{"compound": "KH2N", "space_group": "P4_2/ncm", "method": "PBE+D3(BJ)", "CBM effective mass [m0]": 0.41}
{"compound": "Ti4CN3", "space_group": "C2/m", "system": "uniaxial strain ∥ [100]: -0.8%", "method": "LDA", "theoretical energy gap [eV]": 0.00}